Q: What does r2SCAN+rVV10 give for a neutral Te vacancy in Bi2Cd3Al2Te3 (space group R3m) (Te-rich)?
A: The formation energy is 2.5 eV.